Computed values

Compound  Symmetry  Case  Theory  Remark  Result
tetragonal CoMoZr$_4$  No. 97  -  r2SCAN  -  ρ$_{calc}$ 7.244 g/cm³; nearest-neighbor distance averaged over all atoms 2.775 Å; unit cell dimension a 6.407 Å; cell length c 5.805 Å; Mo-site bond length averaged over the 10 nearest neighbours 2.801 Å
Co2Ir2NiAg  Amm2  spins 120° spiral  LDA  -  highest spin moment of any atom 1.352 μ_B; energy referenced to the solution from a parallel initial spin alignment 58.75 meV per Co atom
monoclinic BiGaNa  No. 12  +3.6% shear deformation between [100] and [010]  r2SCAN  doubtful: the cell may not be fully relaxed  nearest-neighbor distance averaged over all atoms 2.823 Å; distance from bismuth to the closest atom in its first coordination shell 2.822 Å; distance from Bi to its farthest first-shell neighbor 3.279 Å
cubic TaYMgBaO$_6$  No. 216  -  MS2  -  electron band mass 0.67 m_e
tetragonal WZn$_2$MgN$_4$  No. 121  -  mBJ  -  directional harmonic mean hole mass ⟨1/m$_h$*⟩⁻¹ 0.966 m_e
Nb6GaPt  Pm-3  -  SevenNet-0 (machine-learned potential)  -  bulk modulus K 177 GPa
triclinic BiHfSr$_2$O$_6$  No. 2  -  PBEsol  doubtful: it relaxed to a cell whose proportions differ from the given one's by over 8%  D(E) averaged from about 0.2 eV below to about 0.2 eV above E$_F$ 0.274 states/eV per atom
tetragonal Mo$_4$V$_3$  No. 139  +1.5% equibiaxial strain in (110), other strain components zero  r2SCAN  -  D(E) averaged from about 0.2 eV below to about 0.2 eV above E$_F$ 0.625 states/eV per atom; E$_{strain}$ 10.42 meV atom⁻¹; avg. in-plane stress (+ = tension) 7.462 GPa